With HISS, we obtain for a (110)-oriented surface of V3W2Al in P4/mmm, no. 123 (8.8 Å thick) a vacuum work function of 4.98 eV.